crystal	space group	system	functional	result	measured
ferric chloride	Imm2	-	r²SCAN+U+rVV10	E_f -0.95 eV per atom	FeCl3 (R-3): formation enthalpy = -400 kJ/mol (298 K)
PdTiF6	R-3	-	DFT-r2SCAN	cell volume per atom 13.5 Å³ per atom	-
NbB6	Pm-3m	spin polarization neglected	DFT-PBE	E_f 0.41 eV per atom	-
SiHS	R3	-	DFT-r2SCAN	net magnetic moment μ 0.00 μB per atom	-